| crystal | system | method | remark | ¹⁷O quadrupolar coupling constant C_Q [MHz] |
|---|---|---|---|---|
| am-InGaZnO4 | O atom (bonded to 1 In, 2 Ga and 1 Zn; 2.91 Å from the defect) at an O vacancy (charge +2; the missing O was bonded to 2 In and 1 Ga; nearest metals Ga at 2.4 Å, In at 2.5 Å, In at 2.5 Å, Ga at 3.0 Å and Zn at 3.1 Å) | LAK on r²SCAN geometries | such values missed their lab check; a learned potential made the glass | 2.45 |